Q: What does RPBE + harmonic transition-state theory on rescaled rev-vdW-DF2 geometries and vibrations give for C out-diffusion at the Ru(0001) surface (C coverage 1.7 nm⁻², lowest-energy subsurface site (depth ≤ 2.15 Å) → lowest-energy adsorption site)?
A: The log10 k (k in s⁻¹) at 200 °C is 9.2, the log10 k (k in s⁻¹) at 300 °C is 9.9 and the log10 k (k in s⁻¹) at 400 °C is 10.4.

Q: What does BEEF-vdW + harmonic transition-state theory on rescaled rev-vdW-DF2 geometries and vibrations give for inward diffusion of B at the Rh(111) surface (1.8 B atoms/nm², from its most stable site up to 2.15 Å deep to that 2.15 to 4.3 Å deep) (remark: not checked against measurements)?
A: The log10 k (k in s⁻¹) at 200 °C is -16.3, the log10 k (k in s⁻¹) at 300 °C is -11.2 and the log10 k (k in s⁻¹) at 400 °C is -7.6.

Q: What does RPBE + harmonic transition-state theory on rescaled rev-vdW-DF2 geometries and vibrations give for F out-diffusion at the Al(111) surface (F areal density 2.0 nm⁻², from the energetically preferred site 2.15–4.3 Å below the surface to that in the top 2.15 Å) (remark: not checked against measurements)?
A: The log10 k (k in s⁻¹) at 200 °C is 6.5, the log10 k (k in s⁻¹) at 300 °C is 7.6 and the log10 k (k in s⁻¹) at 400 °C is 8.3.

Q: What does transition-state theory on PBE0-D3(BJ) with Lindemann falloff give for the gas-phase reaction RhO2 → Rh + O2 (remark: the same calculation in ωB97M-V missed its lab check on main-group rates)?
A: The base-10 logarithm of the reaction rate constant in s⁻¹ at 300 °C in N2 at 100 Pa is -17.1.

Task: estimate the transition-state theory on ωB97M(2)//PBE0-D3(BJ) with Lindemann falloff result for the gas-phase reaction SiH3F → SiHF + H2 (remark: the same calculation in ωB97M-V missed its lab check on main-group rates).
Answer: base-10 logarithm of the reaction rate constant in s⁻¹ at 300 °C in N2 at 100 Pa -13.4

Task: estimate the transition-state theory on r2SCAN+rVV10 result for the reaction Mg-O + H2O → Mg-OH + H-O of one molecule with one Mg-O bond in amorphous CaMgSi2O6 (at one 1.91 Å bond picked as typical, with the attacked Mg bonded to 4 O, and the leaving O to 1 Si, 1 Mg and 1 Ca at angles of 98° and 142° to the bond) (remark: not checked against measurements; a learned potential made the glass; other bonds change too; the search is unsure in glasses with a metal; includes the molecule's move from another atom, where it may react more easily; the attacked bond doesn't fully break; no tunnelling or back reaction).
Answer: log₁₀ k (k in s⁻¹, from the reactant complex, 400 °C) 5.1 and log₁₀ k (k in s⁻¹, from the reactant complex, 900 °C) 8.8

Q: What does rev-vdW-DF2 + harmonic transition-state theory give for H in-diffusion at Si-terminated tetragonal MoSi2(112) (1.2 × 10¹⁴ H atoms/cm², from the preferred adsorption site to the preferred site up to 2.15 Å below the surface, tunneling not included) (remark: not checked against measurements)?
A: The log10 k (k in s⁻¹) at 200 °C is -4.7, the log10 k (k in s⁻¹) at 300 °C is -1.6 and the log10 k (k in s⁻¹) at 400 °C is 0.6.

Task: estimate the rev-vdW-DF2 + harmonic transition-state theory result for inward diffusion of H at the Ni-terminated δ-Ni2Si(100) surface (axes b < a < c, 1.9 H atoms/nm², from its most stable site on the surface to that up to 2.15 Å deep, no tunneling) (remark: not checked against measurements).
Answer: log10 k (k in s⁻¹) at 200 °C 2.4, log10 k (k in s⁻¹) at 300 °C 4.3 and log10 k (k in s⁻¹) at 400 °C 5.6

Q: What does transition-state theory on r2SCAN+rVV10 give for the reaction Si-O + HCl → Si-Cl + H-O of one molecule with one Si-O bond in non-crystalline Si2N2O (attack on Si bonded to 1 O and 3 N, cleaving one typical 1.64 Å bond to O that bridges 2 Si at 126°) (remark: not checked against measurements; a learned potential made the glass; may be several orders of magnitude too high; rough, as the saddle's unstable mode wasn't resolved; no tunnelling or back reaction)?
A: The log₁₀ k (k in s⁻¹, from the reactant complex, 25 °C) is -39.5 and the log10(r/s⁻¹) for the per-bond rate r at 25 °C and an equilibrium gas pressure of 1 bar is -46.8.

Q: What does transition-state theory on ωB97M-V//PBE0-D3(BJ) with Lindemann falloff give for the gas-phase reaction Si(CH3)3(N(C(CH3)(NCH(CH3)2))(CH(CH3)2)) → Si(CH3)3(N(C(CH3)(NH))(CH(CH3)2)) + CH3CHCH2 (remark: this method missed its lab check on main-group rates)?
A: The base-10 logarithm of the reaction rate constant in s⁻¹ at 300 °C in N2 at 100 Pa is -12.3.

Task: estimate the RPBE + harmonic transition-state theory on rescaled rev-vdW-DF2 geometries and vibrations result for upward diffusion of subsurface hydrogen at the Al/Sc-terminated (111) facet of Al3Sc (the most weakly bound atom of an adsorbed layer of 10.3 H atoms/nm² (9 per cell), with the others left on the surface, from its most stable site 2.15 to 4.3 Å deep to that up to 2.15 Å deep, no tunneling) (remark: not checked against measurements).
Answer: log10 k (k in s⁻¹) at 200 °C 12.6, log10 k (k in s⁻¹) at 300 °C 12.7 and log10 k (k in s⁻¹) at 400 °C 12.8

Task: estimate the transition-state theory on r2SCAN+rVV10 result for the reaction Si-H + HF → Si-F + H2 of one molecule with one Si-H bond in hydrogenated amorphous silicon nitride (SiN:H) with 20% H (modelled as Si44N62H26) (at one 1.47 Å bond picked as typical, with the attacked Si bonded to H at 1.47, N at 1.72, N at 1.75 and N at 1.85 Å, and the leaving H to 1 Si) (remark: not checked against measurements; the glass is a bond-switching model; other bonds change too; may be several orders of magnitude too high; no tunnelling or back reaction).
Answer: log₁₀ k (k in s⁻¹, from the reactant complex, 25 °C) -8.7 and log10(r/s⁻¹) for the per-bond rate r at 25 °C and an equilibrium gas pressure of 1 bar -14.1

Task: estimate the transition-state theory on r2SCAN-D4//PBE0-D3(BJ) with Lindemann falloff result for the gas-phase reaction cyclo[CH(SiH3)CHCHCHCH] → CpH + SiH2 (remark: the same calculation in ωB97M-V missed its lab check on main-group rates; the saddle lies below the separated products).
Answer: base-10 logarithm of the reaction rate constant in s⁻¹ at 300 °C in N2 at 100 Pa -10.0

Task: estimate the transition-state theory on PBE0-D3(BJ) with Lindemann falloff result for the gas-phase reaction CH3NHCH2CH2N(CH3)CH3 → CH3N(CH3)CH2CH2NCH2 + H2 (remark: the same calculation in ωB97M-V missed its lab check on main-group rates).
Answer: base-10 logarithm of the reaction rate constant in s⁻¹ at 300 °C in N2 at 100 Pa -13.1

Q: What does transition-state theory on r2SCAN+rVV10 give for the reaction Si-F + HF → Si-F + HF of one molecule with one Si-F bond in F-doped silicon oxide (SiOF) with 7 at.% F (amorphous Si36F8O68 model) (one typical 1.58 Å bond, first coordination shell of the target Si: 1 × F at 1.58 Å and 3 × O at 1.60, 1.60, 1.61 Å, leaving F 1-fold coordinated by Si) (remark: not checked against measurements; the glass is a bond-switching model; may be several orders of magnitude too high; no tunnelling or back reaction)?
A: The log₁₀ k (k in s⁻¹, from the reactant complex, 25 °C) is -12.9 and the log10(r/s⁻¹) for the per-bond rate r at 25 °C and an equilibrium gas pressure of 1 bar is -13.3.

Q: What does transition-state theory on CCSD(T)//PBE0-D3(BJ) with Lindemann falloff give for the gas-phase reaction HN(CH3)2 → CH3NCH2 + H2 (remark: the same calculation in ωB97M-V missed its lab check on main-group rates)?
A: The base-10 logarithm of the reaction rate constant in s⁻¹ at 300 °C in N2 at 100 Pa is -25.5.